Calculated properties

When interstitial N in 4H-SiC (P63mc) (in its lowest form at each charge) is calculated with r²SCAN (remark: not checked against measurements), the lowest principal value of the elastic dipole (positive if it expands the crystal) (charge +1, Fermi level at the valence band top) is 7.5 eV, the middle principal value of the elastic dipole (positive if it expands the crystal) (charge +1, Fermi level at the valence band top) is 9.7 eV and the highest principal value of the elastic dipole (positive if it expands the crystal) (charge +1, Fermi level at the valence band top) is 27.8 eV. We ran GGA-PBEsol on the C interstitial (C_i) in wurtzite ZnO (lowest-energy state along the hop path) (remark: a rival form or path lies close; not checked against measurements) and found that its lowest principal value of the elastic dipole (positive if it expands the crystal) (charge +4, Fermi level at the valence band top) is 33.6 eV, its middle principal value of the elastic dipole (positive if it expands the crystal) (charge +4, Fermi level at the valence band top) is 36.6 eV and its highest principal value of the elastic dipole (positive if it expands the crystal) (charge +4, Fermi level at the valence band top) is 36.6 eV. We ran HSE on the Sn–vacancy complex (SnIn–VIn) in zinc-blende InP (lowest-energy state along the hop path) (remark: the same calculation in r2SCAN missed its lab check) and found that its lowest principal value of the elastic dipole (positive if it expands the crystal) (charge -2, Fermi level at the valence band top) is -9.5 eV, its middle principal value of the elastic dipole (positive if it expands the crystal) (charge -2, Fermi level at the valence band top) is -9.4 eV and its highest principal value of the elastic dipole (positive if it expands the crystal) (charge -2, Fermi level at the valence band top) is -8.6 eV. We ran r²SCAN on Mn on Hf's site in monoclinic HfO2 (P21/c) (in its lowest form at each charge) (remark: the supercell may bias an open shell's anisotropy; not checked against measurements) and found that its lowest principal value of the elastic dipole (positive if it expands the crystal) (charge -2, Fermi level at the valence band top) is 2.0 eV, its middle principal value of the elastic dipole (positive if it expands the crystal) (charge -2, Fermi level at the valence band top) is 2.6 eV and its highest principal value of the elastic dipole (positive if it expands the crystal) (charge -2, Fermi level at the valence band top) is 10.8 eV. When a Li-for-Mo substitution (LiMo) in tetragonal MoSi2 is calculated with GGA-PBEsol (remark: not checked against measurements), the lowest principal value of the elastic dipole (positive if it expands the crystal) is 1.3 eV, the middle principal value of the elastic dipole (positive if it expands the crystal) is 1.3 eV and the highest principal value of the elastic dipole (positive if it expands the crystal) is 1.5 eV. When an Al-for-Zn substitution (AlZn) in ZnGaInO4 (P2/m, no. 10) (no cation disorder, lowest-energy defect geometry at each charge) is calculated with r²SCAN (remark: not checked against measurements), the lowest principal value of the elastic dipole (positive if it expands the crystal) (charge +1, Fermi level at the valence band top) is -6.0 eV, the middle principal value of the elastic dipole (positive if it expands the crystal) (charge +1, Fermi level at the valence band top) is -5.3 eV and the highest principal value of the elastic dipole (positive if it expands the crystal) (charge +1, Fermi level at the valence band top) is 0.5 eV. When N on C's site next to N on C's site in C (Fd-3m) (in its lowest form at each charge) is calculated with HSE, the lowest principal value of the elastic dipole (positive if it expands the crystal) (charge +1, Fermi level at the valence band top) is -5.8 eV, the middle principal value of the elastic dipole (positive if it expands the crystal) (charge +1, Fermi level at the valence band top) is -5.8 eV and the highest principal value of the elastic dipole (positive if it expands the crystal) (charge +1, Fermi level at the valence band top) is 19.1 eV. We ran GGA-PBEsol on the Mg–vacancy complex (MgAl–VAl) in theta-Al2O3 (lowest-energy state along the hop path) (remark: a rival form or path lies close; the pair may not be bound; not checked against measurements) and found that its lowest principal value of the elastic dipole (positive if it expands the crystal) (charge -4, Fermi level at the valence band top) is -6.7 eV, its middle principal value of the elastic dipole (positive if it expands the crystal) (charge -4, Fermi level at the valence band top) is 8.2 eV and its highest principal value of the elastic dipole (positive if it expands the crystal) (charge -4, Fermi level at the valence band top) is 16.8 eV.